crystal & symmetry & case & theory & remark & result \\
\hline
Zr5FeSb3 & P63/mcm & Ni substituting for Fe, 1 in 4 & DFT-HSE06 & doubtful & substitution energy -0.8 eV \\
Pd5Ti3 & P4/mmm & W_{Pd} center (next to 5 Pd and 5 Ti), site fraction 1/20 & PET-OMat-S (machine-learned potential) & - & substitution energy 2.7 eV \\
La2Ni2Au & Cmmm & - & MACE-MPA-0 (machine-learned potential) & - & volume 22 Å³/atom \\
Zr3TiRh4 & P4/mmm & Ta substituting for Zr (12-fold site), 1 in 12 & SCAN+rVV10 & - & density of states within about 0.4 eV of the Fermi level 0.851 states/eV per atom \\
Ga6InP4Sb3 & Cm & - & DFT-r2SCAN & - & lattice constant a 13.66 Å; lattice constant b 4.092 Å; lattice constant c 12.26 Å; density 4.977 g/cm³; mean distance to the nearest neighbour 2.437 Å; β of the conventional cell 95.51 ° \\
TiHf5C3N3 & P3m1 & neutral V_{N} center (site 3 of 3), relative to the pure elements, supercell of 36 atoms & mBEEF & doubtful: it includes the strain energy of another functional's geometry & formation energy 3.4 eV \\
Mg2Ba3As4(010) slab & C2/m & 4.5 Å thin film & HSEsol & - & electron affinity 1.9 eV \\
W5Ti2C3N4 & P3m1 & O_{N} center (site 3 of 4), 25% O doping & DFT-HSE06 & - & density of states within about 0.4 eV of the Fermi level 0.245 states/eV per atom \\
Mg4RbSb3 & R-3m & - & DFT-HSE06 & - & calculated widest gap near the Fermi level 1.172 eV; calculated gap between filled and empty levels 1.172 eV \\
SrNiH6 & R-3m & (11-20) surface, 9.3 Å film & MACE-MPA-0+D3(BJ) (machine-learned potential) & - & surface energy 0.9 J/m2 \\
Ti4C2PSe & P-6m2 & - & DFT-r2SCAN & - & lattice constant a 3.227 Å; lattice constant c 11.53 Å; density 5.196 g/cm³; mean distance to the nearest neighbour 2.270 Å; shortest distance between two atoms 2.163 Å \\
Ag4TiSc & P4/mmm & - & DFT-HSE06 & - & density of states within about 0.4 eV of the Fermi level 0.315 states/eV per atom; spin polarisation near the Fermi level 3.03 %; largest spin moment on one atom 0.979 μB \\
VTi3C3N & R3m & (11-20) surface, 7.5 Å film & DFT (LDA) & - & density of states within about 0.2 eV of the Fermi level 0.377 states/eV per atom \\
Al10NiCo3Ti2 & Amm2 & - & EAM (force field) & doubtful: it relaxed to a cell whose proportions differ from the given one's by over 8% & volume 15 Å³/atom \\
hafnium(IV) selenide & R-3m & free-standing 2D crystal, 1-layer & rVV10 & - & ionization energy 5.7 eV \\
Ag2SiSeTe2(010) slab & Cmc21 & 3.7 Å thin film & DFT-HSE06 & - & calculated smallest direct gap 2.506 eV \\